DFT results

formula & space group & case & method & formation enthalpy [eV atom⁻¹] \\
\hline
AuTaSe & Cc & - & r2SCAN+rVV10 & -0.46 \\
TaCo3 & Pmma & without spin polarization & r2SCAN & 0.12 \\